Calculated properties

Task: estimate the DFT (PBE) result for Ga₃Ir₂Mg₂Lu (P6̄m2, #187).
Answer: density 9.27 g/cm³, energy above competing phases 88 meV/atom, cohesive energy 4.18 eV/atom and states at Fermi level 0.40 per eV per atom

Q: What does r2SCAN meta-GGA give for BeNa₂SiO₄ (C222₁, #20)?
A: The density is 2.86 g/cm³, the energy above competing phases is 13 meV/atom and the cohesive energy is 5.41 eV/atom.

Q: What does r2SCAN meta-GGA give for CaSrCl₃ (Cmmm, #65)?
A: The density is 2.49 g/cm³ and the cohesive energy is 3.95 eV/atom.

When Na3AlH6 (P21/c) is measured, the density is 1.45 g/cm³.
Q: What does r2SCAN meta-GGA give for cryolite-type sodium hexahydroaluminate?
A: The density is 1.52 g/cm³, the energy above competing phases is -13 meV/atom and the cohesive energy is 2.35 eV/atom.

Task: estimate the r2SCAN meta-GGA result for AcKF₄ (P6̄, #174).
Answer: density 5.68 g/cm³, energy above competing phases -22 meV/atom and cohesive energy 5.36 eV/atom

Q: What does r2SCAN meta-GGA give for WBO₄ (I4₁/amd, #141)?
A: The density is 8.09 g/cm³, the energy above competing phases is 104 meV/atom and the cohesive energy is 6.52 eV/atom.

Q: What does r2SCAN meta-GGA give for PbB₂O₃F₂ (P31m, #157)?
A: The density is 6.24 g/cm³, the energy above competing phases is -24 meV/atom and the cohesive energy is 5.78 eV/atom.

Q: What does r2SCAN meta-GGA give for PdSr₂O₂F₂ (I4/mmm, #139)?
A: The density is 5.58 g/cm³, the energy above competing phases is 57 meV/atom, the cohesive energy is 5.00 eV/atom and the states at Fermi level is 0.38 per eV per atom.

When Rb2MnCl4 (I4/mmm) is measured, the density is 2.97 g/cm³ (K2NiF4 type, immersion).
Q: What does r²SCAN+U give for dirubidium manganese tetrachloride (I4/mmm, #139)?
A: The density is 2.94 g/cm³ and the energy above competing phases is -5 meV/atom.

Q: What does r2SCAN meta-GGA give for AlTiRh₂ (P4/mmm, #123)?
A: The density is 8.27 g/cm³, the energy above competing phases is 82 meV/atom, the cohesive energy is 5.78 eV/atom and the states at Fermi level is 0.64 per eV per atom.

Task: estimate the DFT (PBE) result for YbTlI₃ (Cmcm, #63).
Answer: density 6.08 g/cm³, energy above competing phases 16 meV/atom and cohesive energy 2.70 eV/atom

Task: estimate the r²SCAN+rVV10 result for Na2CdTe (Fm-3m).
Answer: density 4.37 g/cm³, energy above competing phases 249 meV/atom and cohesive energy 2.10 eV/atom

Q: What does r2SCAN meta-GGA give for TaCu₂LaBa₂O₈ (P4/mmm, #123)?
A: The density is 7.41 g/cm³, the energy above competing phases is -22 meV/atom and the cohesive energy is 5.97 eV/atom.

Task: estimate the DFT (PBEsol) result for Ti₂CaO₅ (C2/m, #12).
Answer: density 4.00 g/cm³

Q: What does r2SCAN meta-GGA give for NiFeZr₄ (I422, #97)?
A: The density is 7.11 g/cm³, the energy above competing phases is 71 meV/atom, the cohesive energy is 5.48 eV/atom and the states at Fermi level is 0.94 per eV per atom.

Task: estimate the DFT (PBE) result for CoTa₂B₂ (P4/mbm, #127) (nonmagnetic calculation).
Answer: density 13.15 g/cm³, cohesive energy 7.40 eV/atom and states at Fermi level 0.92 per eV per atom